DFT results

cubic Ir6Ta2B (space group #225), Nb atom occupying a Ta lattice site (NbTa), substituted fraction x = 1/8
functional: PBEsol
DOS near EF (about ±0.4 eV): 0.548 states/eV per atom

trigonal Cs3H2F (space group #164), neutral Li interstitial defect (Li_i), 24-site supercell
functional: HSE06
remark: doubtful
total magnetization of the cell: 0.000 Bohr magnetons
largest local magnetic moment (spin contribution): 0.000 Bohr magnetons

monoclinic La6As2SbBi2P (space group #12)
functional: r²SCAN
ΔEf: -1.59 eV atom⁻¹

orthorhombic VMoS3Se (space group #25), Bi atom occupying a S lattice site (Bi_S) (site 2 of 3), substituted fraction x = 1/12
functional: optB88-vdW
remark: doubtful: it includes the strain energy of another functional's geometry
substitution energy: 2.26 eV

rhombohedral PdTe (space group #160), neutral Te vacancy (VTe), 30-atom simulation cell, Te-rich chemical potentials
functional: HSE06
remark: doubtful: it includes the strain energy of another functional's geometry
formation enthalpy: 1.66 eV

monoclinic CuGaInO4 (space group #8)
functional: r²SCAN
remark: doubtful: a label or description may not fit the structure that was computed
lattice parameter a: 5.890 angstrom
unit-cell edge length b: 3.400 angstrom
unit cell dimension c: 8.348 angstrom

trigonal CoIr2Sc3 (space group #164)
functional: SOGGA
net magnetic moment μ: 0.00 μB per atom

hexagonal HfPd6Ge4 (space group #187)
functional: WC
DOS near EF (about ±0.4 eV): 0.362 states/eV per atom

tetragonal Au2LaGe2 (space group #129), neutral La vacancy (VLa), 40-atom cell, chemical potentials of the pure elements
functional: SevenNet-l3i5 (machine-learned potential)
formation enthalpy: 3.45 eV

ScNi2Sb (space group P63/mmc), (10-10) surface, 7.2 Å film
functional: r²SCAN+rVV10
γ_surf: 2.07 J m⁻²

Zr3S2Se4 (space group C2/m), sheet, 3 layers
functional: vdW-DF
IP: 5.83 eV

PdAl (space group P213), Sn substituting for Al, 1 in 16
functional: r²SCAN
remark: doubtful
substitution energy: 1.09 eV